crystal	space group	case	functional	remark	result	measured
TiSi	Cmmm	(010) surface, 8.3 Å film	GGA-PBEsol	-	vacuum work function 3.66 eV	-
Cu3AgCl4	P-43m	-	GGA-PBEsol	-	ΔHf -0.41 eV atom⁻¹	-
LiSbTe2	P-3m1	(10-10) surface, 14.8 Å film	r²SCAN	-	EA 4.05 eV	-
TiSnS3Se	P3m1	In substituting for Ti (next to 3 S and 3 Se), 1 in 6	MACE-MPA-0+D3(BJ) (machine-learned potential)	-	energy of substitution 2.82 eV	-
palladium selenite	P2_1/m	-	optB88-vdW	-	hole effective mass (harmonic mean over directions) 2.116 m0	-
MgZnGe2O6	R3	Cd substituting for Mg, 1 in 4	HSE06@PBE	-	theoretical max. energy gap near EF 4.056 eV; theoretical energy separation between the highest filled and lowest empty states 4.056 eV	-
Al5PAs2Sb2	Cm	neutral Al vacancy (next to 1 As, 1 P and 2 Sb), 30-atom cell, from the pure elements	GGA-PBE	-	formation energy 2.88 eV	-
w-indium(III) nitride	-	neutral hydrogen interstitial, 36-site supercell, μ_N at the N-rich limit	GGA-PBE	-	formation energy 0.63 eV	-
2H-tungsten disulphide	P6_3/mmc	two-dimensional structure, 2L	vdW-DF2	-	hole effective mass (harmonic mean over directions) 0.905 m0	-
VWS2Se2	-	Fe substituting for W in a sheet, 16.7% Fe	GGA-PBEsol	doubtful	thickness excluding van der Waals radii 3.155 Å; average distance from the dopant site to its 6 nearest neighbors 2.325 Å; per-atom area change ΔA/A0 -1.113 %	-
Ga2AlPAs2	Cm	-	GGA-PBEsol	-	bulk modulus B0 75 GPa	-
W2SSe3	Pmc21	sheet, 1 layer	HSE06@PBE	-	theoretical min. direct gap 2.134 eV	-
ZrNbCN	P4/mmm	neutral niobium-site vacancy, 32-atom supercell, referenced to the pure elements	optB88-vdW	-	formation energy 2.87 eV	-
AlGa3N2P2	P3m1	neutral phosphorus-site vacancy (next to 3 Al and 1 Ga), 32-atom simulation cell, +2.4% equibiaxial strain parallel to (0001)	LDA	-	near-Fermi-level density of states (DOS, window half-width ≈ 0.4 eV) 0.097 states/eV per atom	-
YCoO3	R-3c	(11-20) surface, 10.6 Å film	LDA	-	VBM depth below vacuum 5.45 eV	-
AuCu3-type LaPd3	-	(111) surface, film 7.2 angstroms in thickness	r²SCAN	doubtful: it includes the strain energy of another functional's geometry	surface energy γ 1.22 J/m2	-
Ti2MoWGe4Si4	C2	-	PET-MAD-S 1.6 (machine-learned potential)	-	shear modulus (VRH average) 117.0 GPa; VRH Young's modulus 280.3 GPa; maximum zone-centre phonon frequency ω_max of the modelled cell 379.2 cm^-1; excess enthalpy over a mechanical mixture of C2 TiMoGe2Si2 and C2 TiWGe2Si2 -0.831 meV/atom; isotropic Poisson ratio (VRH) 0.198; longitudinal sound velocity vl (polycrystalline) 6.440 km s⁻¹	-
TaNbC	P3m1	scandium substituting for niobium (site 1 of 3), with 16.7% scandium	GGA-PBEsol	-	lattice parameter along the a axis 3.107 Å; c-axis length 14.94 Å; average distance from the dopant site to its 3 nearest neighbors 2.255 Å; atomic volume change ΔΩ/Ω0 1.218 %	-
wurtzite CdO	P63mc	Ag substituting for Cd, under -1% of biaxial strain in the (0001) plane, 12.5% Ag	GGA-PBEsol	-	lattice parameter along the a axis 3.601 Å; c-axis length 5.769 Å; average distance from the dopant site to its 4 nearest neighbors 2.203 Å; atomic volume change ΔΩ/Ω0 -0.217 %	-
Zr2TiSe6	C2/m	two-dimensional structure, 1-layer slab	r²SCAN+D3(BJ)	-	ΔHf -1.38 eV atom⁻¹	-
alpha-titanium	-	(11-20) surface, film 5.9 angstroms in thickness	GGA-PBE	-	surface energy γ 1.90 J/m2	Ti (P63/mmc): mean surface energy 1.7 J/m²
ferroelectric LN	-	(11-20) surface, film 10.4 angstroms in thickness	GGA-PBE	-	surface energy γ 0.91 J/m2	-
SbBr3	R-3	sheet, 4 layers	LDA	-	EA 4.38 eV	-
Pt3TeS3Se2	Cm	neutral antisite selenium on the sulfur sublattice (site 2 of 3), 27 atoms per supercell	PBE+D3(BJ)	-	mean outward displacement of first-shell atoms from the defect site 0.025 Å; greatest distance moved by any host atom 0.035 Å	-